DFT results

With PET-OMAD-S (machine-learned potential), we obtain for Ag12In3Bi (space group Im-3m) (-1.2% uniaxial strain along [001]) an energy relative to the unstrained cell of 0.288 meV/atom and a uniaxial stress, positive in tension of -0.394 GPa.
With rev-vdW-DF2, we obtain for CaSnCl4 (space group C2/m) (+2.4% biaxial strain in the (100) plane) an energy relative to the unstrained cell of 4.256 meV/atom and a mean in-plane stress, positive in tension of 1.085 GPa.
Calculations on CoFeSi (space group Pnma) (under biaxial strain of +2.4% in the (010) plane, other dimensions fixed) with MACE-MPA-0 (machine-learned potential) yield an energy relative to the unstrained cell of 14.92 meV/atom and a mean in-plane stress, positive in tension of 8.309 GPa.
With PET-OMat-S (machine-learned potential), we obtain for Ga5N2PAs2 (space group R3m) (-0.8% (0001) biaxial strain) an energy relative to the unstrained cell of 1.160 meV/atom and a mean in-plane stress, positive in tension of -1.308 GPa.
With PET-OMat-S (machine-learned potential), we obtain for SrRuO3 (space group Imma) (+1% biaxial strain in the (010) plane) an energy relative to the unstrained cell of 2.321 meV/atom and a mean in-plane stress, positive in tension of 2.975 GPa.
Calculations on Sn2Sb2Te3S2 (space group Cm) (-3% biaxial strain in the (100) plane) with PBEsol (remark: doubtful) yield an energy relative to the unstrained cell of 19.28 meV/atom.
With SevenNet-l3i5+D3(BJ) (machine-learned potential), we obtain for C10H14MgN4O8 (space group P-1) (-0.75% biaxial strain in the (001) plane) an energy relative to the unstrained cell of 0.092 meV/atom and a mean in-plane stress, positive in tension of -0.206 GPa.
With PBEsol, we obtain for a sheet of AgSbGa2S5 (+1% biaxial strain in its plane) an energy relative to the unstrained cell of 1.001 meV/atom and a mean in-plane stress, positive in tension of 1.422 N/m.
Calculations on Mo3ZrS8 (space group Imm2) (+2% (010) biaxial strain) with rev-vdW-DF2 yield an energy relative to the unstrained cell of 10.31 meV/atom and a mean in-plane stress, positive in tension of 4.412 GPa.
With MEAM (force field), we obtain for Fe3Al (space group Fm-3m) (+1.5% uniaxial strain along [110]) an energy relative to the unstrained cell of 1.814 meV/atom and a uniaxial stress, positive in tension of 3.251 GPa.
With MACE-MPA-0 (machine-learned potential), we obtain for MoNb3Hf2N6 (space group Amm2) (-1% (001) biaxial strain) an energy relative to the unstrained cell of 3.780 meV/atom and a mean in-plane stress, positive in tension of -5.493 GPa.
Calculations on CdInGaGeN4 (space group I-4) (-3% uniaxial strain along [100]) with MACE-MPA-0 (machine-learned potential) yield an energy relative to the unstrained cell of 3.900 meV/atom and a uniaxial stress, positive in tension of -2.897 GPa.
With MACE-MPA-0 (machine-learned potential), we obtain for ZrO2 (space group P42/nmc) (+0.75% shear strain between [100] and [001]) an energy relative to the unstrained cell of -0.009 meV/atom and a shear stress of -0.028 GPa.
Calculations on NiCo2Ta (space group I-4m2) (strained +4.5% in shear between [100] and [001]) with HISS (remark: doubtful) yield an energy relative to the unstrained cell of 10.87 meV/atom and a shear stress of 6.013 GPa.
With PET-OMat-S (machine-learned potential), we obtain for Hf5RhRu4 (space group P4/mmm) (-2% biaxial strain in the (001) plane) an energy relative to the unstrained cell of 14.63 meV/atom and a mean in-plane stress, positive in tension of -6.612 GPa.
With EAM (force field), we obtain for NiMo2W2 (space group P1) (+1.5% (001) biaxial strain) an energy relative to the unstrained cell of 8.565 meV/atom and a mean in-plane stress, positive in tension of 5.989 GPa.
Calculations on Pb3Si3N8 (space group P-6) (under biaxial strain of +1.6% in the (0001) plane, other dimensions fixed) with PET-MAD-S 1.6 (machine-learned potential) yield an energy relative to the unstrained cell of 4.569 meV/atom and a mean in-plane stress, positive in tension of 3.276 GPa.
With PET-MAD-S 1.6 (machine-learned potential), we obtain for Sc6As4TeS (space group C2/m) (-1% uniaxial strain along [001]) an energy relative to the unstrained cell of 0.885 meV/atom and a uniaxial stress, positive in tension of -1.347 GPa.
With MEAM (force field), we obtain for NiFe2Mn (space group P4/mmm) (under biaxial strain of +1.6% in the (001) plane, other dimensions fixed) an energy relative to the unstrained cell of 6.261 meV/atom and a mean in-plane stress, positive in tension of 5.103 GPa.
With GFN1-xTB (tight binding), we obtain for Ge7Si (space group Cm) (+2.25% uniaxial strain along [100]) an energy relative to the unstrained cell of 3.663 meV/atom and a uniaxial stress, positive in tension of 2.104 GPa.
Calculations on NiCo2W (space group P4/mmm) (+1.2% uniaxial deformation along [001]) with SevenNet-0 (machine-learned potential) yield an energy relative to the unstrained cell of 0.867 meV/atom and a uniaxial stress, positive in tension of 1.967 GPa.
Calculations on C20H16Br2 (space group P-1) (under biaxial strain of +1.5% in the (001) plane, other dimensions fixed) with r2SCAN+D3(BJ) yield an energy relative to the unstrained cell of 0.273 meV/atom and a mean in-plane stress, positive in tension of 0.291 GPa.
Calculations on CsCl-type caesium bromide (-0.8% (110) biaxial strain) with PET-OMAD-S (machine-learned potential) yield an energy relative to the unstrained cell of 0.480 meV/atom and a mean in-plane stress, positive in tension of -0.256 GPa.
With SevenNet-l3i5 (machine-learned potential), we obtain for NiPt2Co2Fe5 (space group P4mm) (+1.2% (100) biaxial strain) an energy relative to the unstrained cell of 1.849 meV/atom and a mean in-plane stress, positive in tension of 2.097 GPa.